* InGaZnO₄ in the amorphous phase, Zn atom (bonded to 4 O; 3.97 Å from the defect) at an O vacancy holding one H (charge +1; as H on metal; the missing O was bonded to 2 In, 1 Ga and 1 Zn; nearest metals In at 2.0 Å, Zn at 2.1 Å, Ga at 2.2 Å, In at 2.8 Å and Zn at 3.2 Å): LAK on r²SCAN geometries (remark: such values missed their lab check; a learned potential made the glass; the sign means little, as η is near 1) ⁶⁷Zn C_Q -18.4 MHz